{"compound": "gaseous OsBr2", "system": "name: osmium dibromide", "method": "binary-encounter-Bethe (BEB) theory on Hartree-Fock orbitals with an ωB97M-V threshold", "remark": "not checked against measurements; Hartree-Fock's electronic state may differ from DFT's", "electron-impact TICS at 70 eV [Å²]": 12.4, "electron-impact TICS at 100 eV [Å²]": 11.8, "electron-impact TICS at 200 eV [Å²]": 9.09, "electron-impact TICS at 500 eV [Å²]": 5.23, "electron-impact TICS at 1000 eV [Å²]": 3.14}
{"compound": "gaseous CrO2I2", "system": "name: diiododioxochromium", "method": "binary-encounter-Bethe (BEB) theory on Hartree-Fock orbitals with an ωB97M-V threshold", "remark": "not checked against measurements; its ionization threshold is unsure; Hartree-Fock's electronic state may differ from DFT's", "electron-impact TICS at 70 eV [Å²]": 14.3, "electron-impact TICS at 100 eV [Å²]": 13.7, "electron-impact TICS at 200 eV [Å²]": 10.9, "electron-impact TICS at 500 eV [Å²]": 6.45, "electron-impact TICS at 1000 eV [Å²]": 3.94}